Simulation summary

HSE06 hybrid DFT gives Ge4SiS6 (Cc) a computed E_g of 2.16 eV.

r2SCAN meta-GGA gives a neutral O vacancy defect (Vac_O) in Sr4Mo3O10 (I4/mmm) a vacancy-induced change in total magnetic moment of 0.87 Bohr magnetons.